YSc2Al (space group P4/mmm), La substituting for Y, 1 in 8 by r2SCAN -> energy of substitution 0.24 eV
CdInSbS (space group R3m), (11-20) surface, 11.0 Å film by HSE06 -> ionisation energy 5.28 eV
RbAlS2 (space group Ama2, no. 40) by r2SCAN -> CBM effective mass 0.39 m_e
BaRu2O6(11-20) surface (space group P-31m, no. 162), thickness t = 5.3 Å by PBEsol+DMFT -> largest paramagnetic-state d-shell local moment at long times 0.179 Bohr magnetons, max. d-shell μ_inst 1.538 Bohr magnetons
PtGaGe(110) surface (space group F-43m, no. 216), thickness t = 6.3 Å by HSE06 (remark: doubtful: it includes the strain energy of another functional's geometry) -> surface energy σ 1.06 J m⁻²
FeIr5(010) surface (space group Cm, no. 8), thickness t = 5.4 Å by r2SCAN -> surface energy σ 3.06 J m⁻²
BaAl3GaO7 (space group P63) by r2SCAN (remark: doubtful: two programs disagree under PBEsol) -> directional harmonic mean hole mass ⟨1/mh*⟩⁻¹ 3.408 m_e
Y2CN2O2(11-20) surface (space group P-3m1, no. 164), thickness t = 3.7 Å by HSE06 -> surface energy σ 0.87 J m⁻²
PbCd3S4(010) surface (space group Cm, no. 8), thickness t = 4.2 Å by LDA -> CBM depth below vacuum 3.58 eV
YAu3(001) surface (space group Pmmn, no. 59), thickness t = 5.1 Å by MVS -> computed band-gap energy 0.00 eV
La2CuSn6(010) surface (space group Amm2, no. 38), thickness t = 4.5 Å by HISS -> computed band-gap energy 0.00 eV
MoCoNi2, slab model of the (001) surface, ~8 Å slab cut parallel to {0001} of the hexagonal parent structure, with Ag occupying the outermost Co sites by BEEF-vdW -> electron work function 4.93 eV
MgIrO4 (space group Pnc2, no. 30), point defect S_O (next to 2 Ir and 1 Mg), 1 out of 16 by r2SCAN+rVV10 -> density of states N(E) averaged over approximately EF ± 0.4 eV 0.637 states/eV per atom
Ta2Mo2CN3 (space group P3m1), neutral Mo vacancy (next to 6 N), 32-atom cell by MS2 -> density of states N(E) averaged over approximately EF ± 0.4 eV 0.276 states/eV per atom
As9SeS5 (space group Cm, no. 8) by rev-vdW-DF2 -> mean Se–neighbor distance (3 nearest neighbors) 2.727 angstrom, mean S–neighbor distance (3 nearest neighbors) 2.591 angstrom
Zr3Ir2RhGa3 (space group P-62m), (10-10) surface, 12.4 Å film by HISS -> density of states N(E) averaged over approximately EF ± 0.2 eV 0.431 states/eV per atom
MgCd2STe2 (space group Cm, no. 8), point defect Sb_Cd (site 3 of 4), 1 out of 12 by r2SCAN (remark: doubtful) -> computed width of the largest electronic gap close to EF 0.500 eV
Ru2AlSi(110) surface (space group P4/mmm, no. 123), thickness t = 4.1 Å by HSE06 (remark: doubtful: it includes the strain energy of another functional's geometry) -> surface energy σ 2.49 J m⁻²
Ag2CdGeS4 (space group Pmn21, no. 31), point defect Re_Ge, 1 out of 4 by r2SCAN-L -> net spin magnetisation per cell 1 Bohr magnetons, maximum spin magnetic moment on a single atom 0.597 Bohr magnetons
SrZnC2N4 (space group P21/m, no. 11), point defect Ge_C (site 1 of 2), 1 out of 8 by LC-ωPBE -> computed width of the largest electronic gap close to EF 8.920 eV, computed energy of the lowest unoccupied state relative to the highest occupied state 8.920 eV
In2Al2N3As (space group Pm, no. 6), neutral point defect V_Al (site 3 of 4), pure-element reservoirs, 32-atom supercell by BLYP (remark: doubtful: it includes the strain energy of another functional's geometry) -> energy of formation 5.50 eV
Mn2AlZn (space group P4/mmm, no. 123) by PBEsol -> mean atomic volume 12.5 Å³ per atom
Sr3Zn11 (space group C2/m), neutral O interstitial, 28-atom cell, Sr-rich by SevenNet-0 (machine-learned potential) -> energy of formation -3.36 eV
Ca2Pt3CuAl4 (space group C222), Ga substituting for Al (site 1 of 3), 1 in 12 by SOGGA11 -> density of states N(E) averaged over approximately EF ± 0.4 eV 0.484 states/eV per atom
Nb2CuZn3 (space group P63/mmc, no. 194) by PBEsol -> B0 165 GPa
Zr2Ta2AlC3 (space group P3m1, no. 156), point defect Ge_C (site 4 of 6), 1 out of 24 by optPBE-vdW -> energy of substitution 4.02 eV
Ba4SnPbBi5 (space group Pm, no. 6) by HSE06 -> density of states N(E) averaged over approximately EF ± 0.4 eV 0.378 states/eV per atom
TaNbMo2C2 (space group P3m1), neutral C vacancy (next to 3 Mo and 3 Nb), 24-atom cell by BLYP -> density of states N(E) averaged over approximately EF ± 0.4 eV 0.564 states/eV per atom
VS2N3Br2 (space group P-1, no. 2), neutral point defect v_S (site 1 of 2), 32-site supercell by rVV10 -> net spin magnetisation per cell 2 Bohr magnetons
TiPtS4 (space group P-3m1, no. 164), point defect Al_Pt, 1 out of 6 by rVV10 -> density of states N(E) averaged over approximately EF ± 0.4 eV 0.290 states/eV per atom
Mn23C6 (space group Fm-3m, no. 225), point defect Sn_Mn (3-fold site), 1 out of 23 by r2SCAN (remark: doubtful) -> maximum spin magnetic moment on a single atom 3.627 Bohr magnetons
ZrIBr2 (space group Ama2, no. 40), point defect Te_I, 1 out of 8 by TM (remark: doubtful: the cells may differ in a second way, such as a distortion that only some of them made, so their differences needn't come from the stated change) -> density of states N(E) averaged over approximately EF ± 0.4 eV 0.341 states/eV per atom